First-principles data

SnGe$_{5}$Si$_{2}$ (Amm2), neutral missing germanium atom (site 3 of 4), 32 atoms/cell; HSE06; calculated electronic gap between occupied and empty levels: 0.000 eV
Pb$_{4}$Sn$_{3}$S$_{4}$Se$_{3}$ (Cm), phosphorus atom occupying a selenium lattice site (site 1 of 3), 1 of 9 replaced; r2SCAN; calculated electronic gap between occupied and empty levels: 0.000 eV
Mo2FeCsO8 (P-3m1), neutral missing Mo atom, 36 atoms/cell; HSE06 (remark: not the ground state); calculated electronic gap between occupied and empty levels: 2.922 eV; total magnetic moment per cell: 15 Bohr magnetons; highest spin moment of any atom: 4.133 Bohr magnetons
Chevrel-phase Mo$_{3}$Te$_{4}$, boron atom occupying a tellurium lattice site (3-fold site), 1 of 16 replaced; r2SCAN; calculated electronic gap between occupied and empty levels: 0.000 eV
InAl$_{3}$As$_{4}$ (I2$_{1}$2$_{1}$2$_{1}$), neutral arsenic-on-indium antisite, 32 atoms/cell; OFR2; calculated electronic gap between occupied and empty levels: 0.123 eV
Sb$_{3}$Te$_{2}$S (P$\bar{3}$m1), phosphorus atom occupying an antimony lattice site (site 2 of 3), 1 of 18 replaced; HISS (remark: doubtful: the k-points may have missed a band edge, or a crossing of bands); calculated electronic gap between occupied and empty levels: 0.158 eV
tetragonal zircon BiVO4 (I41/amd), Br substituting for O, 1 in 24; OFR2; calculated electronic gap between occupied and empty levels: 0.806 eV
Mg$_{4}$Zn$_{11}$FeSe$_{8}$Te$_{8}$ (P3m1); HSE12; calculated electronic gap between occupied and empty levels: 1.906 eV; highest spin moment of any atom: 3.570 Bohr magnetons